| Compound | System | Theory | Remark | Result |
|---|---|---|---|---|
| amorphous In-Ga-Zn-O (In:Ga:Zn = 2:3:1) | O atom (bonded to 1 In and 3 Ga; 3.23 Å from the defect) at interstitial H (charge +1; as a hydroxyl; nearest metals Ga at 2.6 Å, Ga at 2.6 Å, In at 2.7 Å, Zn at 2.8 Å and Ga at 2.8 Å) | r2SCAN meta-GGA | such values missed their lab check; a learned potential made the glass; includes a lasting rearrangement of the glass | nuclear quadrupole coupling constant C_Q of ¹⁷O -3.38 MHz; η_Q 0.51 |
| amorphous Ga-Zn oxide (Ga:Zn = 1:5) | O atom (bonded to 4 Zn; 2.90 Å from the defect) at interstitial H (charge -1; as a hydroxyl; nearest metals Zn at 2.2 Å, Zn at 2.3 Å, Zn at 2.3 Å, Zn at 2.4 Å and Zn at 2.5 Å) | HSE06 on r2SCAN geometries | such values missed their lab check; a learned potential made the glass; it may ionize in a larger cell; metals trap two of the electrons, and in HSE06 such forms are almost never as stable as charge +1 | nuclear quadrupole coupling constant C_Q of ¹⁷O 3.11 MHz |
| amorphous In-Ga-Zn oxide (In:Ga:Zn = 3:1:2) | O atom (bonded to 1 In, 1 Ga and 1 Zn; 3.48 Å from the defect) at an O vacancy holding one H (charge -1; as H on metal; the missing O was bonded to 3 In; nearest metals In at 1.9 Å, In at 2.2 Å, In at 2.2 Å, Zn at 3.5 Å and Zn at 3.5 Å) | HSE06 on r2SCAN geometries | such values missed their lab check; a learned potential made the glass; it may ionize in a larger cell; metals trap two of the electrons, and in HSE06 such forms are almost never as stable as charge +1; includes a lasting rearrangement of the glass | nuclear quadrupole coupling constant C_Q of ¹⁷O 5.49 MHz |
| amorphous In-Ga-Zn-O (In:Ga:Zn = 1:2:1) | O atom (bonded to 1 In, 1 Ga and 1 Zn; 2.67 Å from the defect) at an O vacancy with one H 3.5 Å away (charge -1; as H on metal; the missing O was bonded to 1 In and 2 Ga; the metals nearest to the vacant site are In at 1.5 Å, Ga at 1.7 Å, In at 2.6 Å, Ga at 2.9 Å and Ga at 3.2 Å) | HSE06 on r2SCAN geometries | such values missed their lab check; a learned potential made the glass; metals trap two of the electrons, and in HSE06 such forms are almost never as stable as charge +1 | nuclear quadrupole coupling constant C_Q of ¹⁷O 5.81 MHz |
| amorphous In-Ga-Zn-O (In:Ga:Zn = 1:4:1) | O atom (bonded to 1 In, 1 Ga and 1 Zn; 2.57 Å from the defect) at interstitial H (charge -1; as a hydroxyl; nearest metals Ga at 2.5 Å, Ga at 2.6 Å, In at 2.8 Å, Ga at 2.8 Å and Ga at 3.6 Å) | HSE06 on r2SCAN geometries | such values missed their lab check; a learned potential made the glass; metals trap two of the electrons, and in HSE06 such forms are almost never as stable as charge +1 | nuclear quadrupole coupling constant C_Q of ¹⁷O 5.49 MHz |
| non-crystalline In-Zn oxide of metal composition In:Zn = 1:3 | O atom (bonded to 1 In and 3 Zn at 1.92 to 2.13 Å), undefected host, quenched structure no. 7 | HSE06 on r2SCAN geometries | such values missed their lab check; a learned potential made the glass | nuclear quadrupole coupling constant C_Q of ¹⁷O -2.08 MHz |
| non-crystalline In-Zn oxide of metal composition In:Zn = 1:1 | O atom (bonded to 1 In and 3 Zn at 1.98 to 2.24 Å), undefected host, quenched structure no. 7 | HSE06 on r2SCAN geometries | such values missed their lab check; a learned potential made the glass; the sign means little, as η is near 1 | nuclear quadrupole coupling constant C_Q of ¹⁷O 2.65 MHz |
| amorphous In-Ga-Zn-O (In:Ga:Zn = 3:2:1) | O atom (bonded to 2 In and 2 Ga; to 2 In and 1 Ga without the defect; 3.30 Å from the defect) at interstitial H (charge +1; as a hydroxyl; nearest metals Zn at 2.3 Å, Ga at 2.4 Å, In at 2.6 Å, Ga at 3.0 Å and In at 3.0 Å) | HSE06 on r2SCAN geometries | such values missed their lab check; a learned potential made the glass | nuclear quadrupole coupling constant C_Q of ¹⁷O -1.99 MHz |
| non-crystalline In-Ga oxide of metal composition In:Ga = 2:1 | O atom (bonded to 2 In and 1 Ga; to 3 In and 1 Ga without the defect; 3.02 Å from the defect) at an O vacancy holding one H (charge -1; as H on metal; the missing O was bonded to 2 In and 1 Ga; nearest metals In at 1.6 Å, Ga at 1.8 Å, In at 2.2 Å, In at 3.5 Å and In at 3.5 Å) | HSE06 on r2SCAN geometries | such values missed their lab check; a learned potential made the glass; it may ionize in a larger cell; metals trap two of the electrons, and in HSE06 such forms are almost never as stable as charge +1 | nuclear quadrupole coupling constant C_Q of ¹⁷O 3.71 MHz |
| amorphous In-Ga-Zn-O (In:Ga:Zn = 3:1:1) | O atom (neighbours Ga at 1.88 Å (which has 5 O), Zn at 1.95 Å (4 O), In at 2.11 Å (6 O); 2.21 Å from the defect) at an O vacancy (charge +2; the missing O was bonded to 1 In and 2 Ga; nearest metals Ga at 2.1 Å, Ga at 2.2 Å, In at 2.8 Å, In at 3.4 Å and In at 3.5 Å) | HSE06 on r2SCAN geometries | such values missed their lab check; a learned potential made the glass | nuclear quadrupole coupling constant C_Q of ¹⁷O -3.04 MHz; η_Q 0.86 |
| non-crystalline In-Ga oxide of metal composition In:Ga = 3:1 | O atom (bonded to 3 In and 1 Ga; 3.48 Å from the defect) at interstitial H (charge -1; as H on metal; nearest metals In at 1.8 Å, In at 1.9 Å, In at 2.9 Å, In at 3.2 Å and In at 3.3 Å) | r2SCAN meta-GGA | such values missed their lab check; a learned potential made the glass; usually not the lowest form at this charge | nuclear quadrupole coupling constant C_Q of ¹⁷O 1.54 MHz; η_Q 0.78 |
| non-crystalline In-Zn oxide of metal composition In:Zn = 5:1 | O atom (bonded to 4 In at 2.09 to 2.51 Å), undefected host, quenched structure no. 6 | HSE06 on r2SCAN geometries | such values missed their lab check; a learned potential made the glass | nuclear quadrupole coupling constant C_Q of ¹⁷O -3.26 MHz |
| amorphous In-Ga-Zn-O (In:Ga:Zn = 5:1:6) | O atom (bonded to 1 In and 3 Zn; 3.16 Å from the defect) at an O vacancy holding two H (charge 0; as one H on metal and a hydroxyl; the missing O was bonded to 2 In and 1 Ga; nearest metals Ga at 1.9 Å, In at 2.3 Å, In at 2.5 Å, Zn at 3.2 Å and Zn at 3.8 Å) | LAK on r2SCAN geometries | such values missed their lab check; a learned potential made the glass; it may ionize in a larger cell | nuclear quadrupole coupling constant C_Q of ¹⁷O -2.73 MHz |
| Ga₂O₃ in the amorphous state | O atom (bonded to 3 Ga at 1.86 to 1.90 Å) (the lower in coupling of 2 such), undefected host, quenched structure no. 8 | r2SCAN meta-GGA | such values missed their lab check; a learned potential made the glass | nuclear quadrupole coupling constant C_Q of ¹⁷O 5.31 MHz; η_Q 0.28 |
| amorphous Ga-Zn oxide (Ga:Zn = 1:2) | O atom (bonded to 1 Ga and 3 Zn; 3.89 Å from the defect) at interstitial H (charge +1; as a hydroxyl; nearest metals Zn at 2.5 Å, Zn at 2.5 Å, Zn at 2.5 Å, Zn at 2.8 Å and Zn at 2.8 Å) | HSE06 on r2SCAN geometries | such values missed their lab check; a learned potential made the glass | nuclear quadrupole coupling constant C_Q of ¹⁷O 3.27 MHz |
| non-crystalline Ga-Zn oxide of metal composition Ga:Zn = 5:1 | O atom (bonded to 2 Ga and 1 Zn; 3.05 Å from the defect) at interstitial H (charge -1; as H on metal; nearest metals Ga at 1.5 Å, Ga at 2.4 Å, Ga at 2.6 Å, Ga at 3.0 Å and Ga at 3.1 Å) | LAK on r2SCAN geometries | such values missed their lab check; a learned potential made the glass; usually not the lowest form at this charge | nuclear quadrupole coupling constant C_Q of ¹⁷O 5.40 MHz |